WCu in P4/mmm, (001)-plane biaxial strain: -1% / PET-OMAD-S (machine-learned potential) / lowest optical phonon at the zone centre (negative if imaginary) 143.8 cm⁻¹
SnO in Pmn2₁, -1% axial strain in the [001] direction / PBE+D3(BJ) / lowest optical phonon at the zone centre (negative if imaginary) 95.55 cm⁻¹
Zn₂SSe in P3m1, uniaxial [0001] strain of -2.25%, laterally clamped / Stillinger-Weber (force field) / energy relative to the unstrained cell 5.179 meV/atom / uniaxial stress, positive in tension -3.478 GPa
MgZnFe₂F₁₀ in C2 / LAK (remark: not the ground state) / net magnetic moment 0.7 μB/atom
Al₂PAs in R3m, -1.5% axial strain in the [0001] direction / PBEsol / static dielectric constant 11
IrNiCu in P3m1 / PBEsol / density of states within about 0.2 eV of the Fermi level 1.163 states/eV per atom / mean Fermi velocity 2.808 10⁵ m/s / spin polarisation near the Fermi level -12.87 % / largest spin moment on one atom 0.448 μB
MnP-type NiSi in Pnma, applied [100]–[001] shear of +6.75% / PBE / mean distance to the nearest neighbour 2.275 Å / shortest distance from Ni to its first shell of neighbours 2.234 Å / longest distance from Ni to its first shell of neighbours 2.724 Å
Sr₂Ca₂Bi₂O in Imm2 / HSE06@PBE / calculated band gap 1.5 eV
Mo₆AlPt in Pm-3 / PBEsol / density of states within about 0.2 eV of the Fermi level 0.603 states/eV per atom
MgZnO₂ in P3m1, -0.5% axial strain in the [1-100] direction / PBE / static dielectric constant 8
Nb₂W₃C₂N₃ in Pm, (010)-plane biaxial strain: +3% / LDA / volume 11 Å³/atom
ZnSiO₃ in Cm / PBEsol (remark: doubtful) / hole mass (harmonic mean over directions) 1.438 m_e
BaSi₆N₈ in Imm2 / PBEsol+D3(BJ) / formation energy -1.5 eV/atom
B11 TiAg, (110)-plane biaxial strain: +1.6% / rSCAN / density of states within about 0.2 eV of the Fermi level 0.401 states/eV per atom / mean Fermi velocity 4.092 10⁵ m/s
LiRhPtBi in F-43m, at 3 GPa / PBE / mean Fermi velocity 2.861 10⁵ m/s
TiVGe₄ in F222 / PET-OMat-S (machine-learned potential) / shear modulus (Hill average) 84.80 GPa / Young's modulus (Hill average) 206.5 GPa / Poisson's ratio (Hill average) 0.217 / longitudinal speed of sound in a polycrystal 5.816 km/s / transverse speed of sound in a polycrystal 3.495 km/s / elastic Debye temperature 461.4 K